Calculated properties

With RPBE on r2SCAN+rVV10 geometries, we obtain for one Cd atom on free-standing monolayer h-BN with a single B vacancy whose 3 rim atoms are replaced by O (remark: the same calculation in r2SCAN+rVV10 missed its lab check) a binding energy at the global-minimum site with respect to the free atom, positive if bound of -0.19 eV, a ΔE_TS for atom permeation, referenced to the gas-phase atom of 5.05 eV, a most favorable site energy, adatom on the perfect sheet as reference of 0.07 eV and a saddle-point energy for permeation through the sheet, relative to an adatom on the pristine sheet of 4.93 eV.